SevenNet-0 (machine-learned potential) run on Cu2Pt3 (P-3m1) finished: C11 = 186.0 GPa, C12 = 181.5 GPa, C13 = 133.0 GPa, C33 = 253.7 GPa, C44 = 15.47 GPa
GFN1-xTB (tight binding) run on carborundum (SiC) (P3m1) (remark: doubtful: it relaxed to a cell whose proportions differ from the given one's by over 8%) finished: C11 = 272.1 GPa, C12 = 119.8 GPa, C13 = 22.27 GPa, C33 = 110.4 GPa, C44 = -78.35 GPa